Calculated properties

Crystal; Space group; Case; Method; Remark; Isotropic ⁶⁹Ga hyperfine coupling a [MHz]; Axial ⁶⁹Ga hyperfine coupling b (A∥ = a + 2b) [MHz]
wurtzite GaN; P63mc; Li on Ga's site next to Mn on Ga's site, charge 0, spin 1, about Cs symmetry, nucleus: Ga with 4 N at 1.92 to 2.00 Å, 3.18 Å from the atom with the most spin, mean of 2 alike; DD-PBE0 on HSE06 geometries; the isotropic part lacks core polarization; 32.5; 2.34